Compound	Functional	Remark	Nearest surface Al distance from adsorbate Ni [Å]	Nearest surface Al distance from adsorbate C [Å]	Maximum C-C bond length within the adsorbate [Å]	Maximum Ni-C bond length within the adsorbate [Å]
Ni(CH2CHCH)Cp adsorbed on Al-terminated Ni2Al3(10-11)	rev-vdW-DF2	some starts fell apart, so it may be short-lived	2.31	2.08	1.47	2.19